When Ca$_{2}$LaNbO$_{6}$ (calcium lanthanum niobium oxide) (space group #146) is calculated with r²SCAN (remark: signs depend on the cell's orientation), the piezoelectric polarisation per unit strain, e$_{11}$ is -0.21 C/m², the piezoelectric polarisation per unit strain, e$_{14}$ is 0.24 C/m², the piezoelectric polarisation per unit strain, e$_{15}$ is 0.93 C/m², the piezoelectric polarisation per unit strain, e$_{22}$ is 0.19 C/m², the piezoelectric polarisation per unit strain, e$_{31}$ is 0.17 C/m² and the piezoelectric polarisation per unit strain, e$_{33}$ is 0.95 C/m².
We ran r²SCAN on Rb$_{2}$BeF$_{4}$ (rubidium tetrafluoroberyllate) (space group #62) and found that its single-axis rms displacement u$_{rms}$ (Rb, 298 K) is 0.133 Å, its single-axis rms displacement u$_{rms}$ (Be, 298 K) is 0.115 Å and its single-axis rms displacement u$_{rms}$ (F, 298 K) is 0.150 Å.
We ran r2SCAN+rVV10 on K3SiTe3 (space group C2/m) and found that its highest lattice vibrational frequency is 448 cm⁻¹, its DOS-weighted average phonon frequency ω$_{av}$ is 125 cm⁻¹, its Debye temp. (from avg. phonon frequency) is 240 K, its largest gap in the vibrational density of states (VDOS) is 94 cm⁻¹, its ZPE is 23.3 meV per atom and its c$_{v}$ at 298 K is 0.316 kJ/(kg K).
We ran HSE on O 1s in double perovskite barium indium niobate and found that its binding energy relative to the valence band maximum is 526.17 eV.
We ran r²SCAN on ScNbB$_{4}$ (scandium niobium boride) (space group #71) and found that its free-carrier plasma frequency is 4.2 eV, its root-mean-square Fermi velocity is 0.71 ×10⁶ m/s, its logarithmic average phonon frequency ω$_{log}$ is 44 meV, its ħω̄_2 is 57 meV, its EPC constant λ × second moment of the phonon energy ⟨ω²⟩ is 550 meV² and its phonon energy at which the cumulative electron-phonon coupling λ(ω) reaches half its total is 39 meV.
We ran r2SCAN+SOC on electrons in Mg2Rh5BeB2 (space group P4/mbm) (remark: The undoped crystal's own electrons and holes change the coefficient by 10 μV/K or more up to 10²¹ per cm³ at 300 K, up to 10²¹ at 600 K and up to 10²¹ at 900 K, and the second set's often at heavier doping and lower temperature too. Those values, of which some even have their sign reversed, hang on the overlap, and on giving electrons and holes the same relaxation time. r2SCAN can close a real gap) and found that its S (300 K, doping 1e+18 cm⁻³) is 1 μV K⁻¹, its S (300 K, doping 1e+19 cm⁻³) is 1 μV K⁻¹, its S (300 K, doping 1e+20 cm⁻³) is 1 μV K⁻¹ and its S (300 K, doping 1e+21 cm⁻³) is 2 μV K⁻¹.
When hole carriers in SrZn$_{2}$WN$_{4}$ (strontium zinc tungsten nitride) (space group #121) is calculated with HSE06+SOC, the peak τ-scaled power factor σS²/τ at room temperature is 17 ×10¹⁰ W/(m K² s), the peak τ-scaled power factor σS²/τ at 600 K is 56 ×10¹⁰ W/(m K² s) and the peak τ-scaled power factor σS²/τ at 900 K is 81 ×10¹⁰ W/(m K² s).
When Ir$_{3}$Si$_{2}$ (iridium silicide) (space group #164) is calculated with r²SCAN, the dω/dP of the highest-frequency phonon is 2.2 cm-1/GPa, the mode Grüneisen parameter of the highest-frequency phonon is 1.44, the minimum mode Grüneisen parameter for frequencies at or above 50 cm-1 is 1.41 and the K is 258 GPa.
We ran r2SCAN+rVV10 on FrCmCl$_{4}$ (space group #2) and found that its mean vibrational wavenumber of the Fr sublattice is 44 cm⁻¹, its mean vibrational frequency of the curium atoms is 83 cm⁻¹ and its mean vibrational wavenumber of the Cl sublattice is 158 cm⁻¹.
We ran r2SCAN+SOC on electron transport in LaY$_{3}$B$_{4}$O$_{12}$ (space group #155) (remark: The electrons are so heavy that they may hop rather than move in bands, which the calculation assumes) and found that its peak τ-scaled power factor σS²/τ at room temperature is 0.96 ×10¹⁰ W/(m K² s), its peak τ-scaled power factor σS²/τ at 600 K is 0.65 ×10¹⁰ W/(m K² s) and its peak τ-scaled power factor σS²/τ at 900 K is 0.53 ×10¹⁰ W/(m K² s).
We ran r2SCAN and r2SCAN+rVV10 on 3R-molybdenum ditelluride (space group #160) (remark: signs depend on the cell's orientation) and found that its lattice contribution to the linear electro-optic coefficient r$_{33}$ is 0.12 pm/V, its lattice contribution to the linear electro-optic coefficient r$_{51}$ is 0.02 pm/V, its lattice contribution to the linear electro-optic coefficient r$_{22}$ is 0.08 pm/V and its lattice contribution to the linear electro-optic coefficient r$_{13}$ is 0.01 pm/V.
We ran r²SCAN on InAlSb$_{2}$ (indium aluminum antimonide) (space group #115) (remark: signs depend on the cell's orientation) and found that its SHG tensor component d$_{31}$ is -135 pm/V.